Simulation summary

With r²SCAN, we obtain for a sheet of SnGeSe2 (Pmc21) (3 layers) (remark: doubtful) an ionisation energy of 5.08 eV.